* Pd8SbTe2 (C2/m, no. 12): r²SCAN electric field gradient Vzz at Sb -5.91 ×10²¹ V/m², asymmetry parameter η of the Sb EFG tensor 0.78, absolute value of the nuclear quadrupole coupling constant of antimony 77.6 MHz, maximum antimony nuclear quadrupole resonance (NQR) frequency 21.3 MHz, electric field gradient Vzz at Te -6.43 ×10²¹ V/m², asymmetry parameter η of the Te EFG tensor 0.15
* Sr2LaPaP4 (P2/m): r²SCAN+rVV10 P 3p orbital occupancy per atom 4.1, normalized first moment of the occupied P 3p projected density of states about the VBM -1.55 eV
* Ba2IrAuGe (P4/nmm, no. 129): r²SCAN Ba 5d contribution to N(EF) in states per eV per Ba atom 0.81, Ir 5d contribution to N(EF) in states per eV per Ir atom 0.30, Au 5d contribution to N(EF) in states per eV per Au atom 0.029, Ge 4s contribution to N(EF) in states per eV per Ge atom 0.042, Ge 4p contribution to N(EF) in states per eV per Ge atom 0.26
* CeCI (C2/m, no. 12): HSE theoretical electronic band gap 0.00 eV